Calculated properties

We ran r2SCAN on GdTi2Mn3 in P4/mmm (remark: not the ground state; doubtful) and found that its heat of formation is -0.02 eV atom⁻¹. We ran PBEsol on LaIrGaN in P4/nmm and found that its heat of formation is -0.85 eV atom⁻¹. When In5Ga2As3P4 in R3m is calculated with PET-MAD-S 1.6 (machine-learned potential), the heat of formation is -0.38 eV atom⁻¹. When PdPtAgGa in I4/mmm is calculated with SevenNet-0 (machine-learned potential), the heat of formation is -0.45 eV atom⁻¹.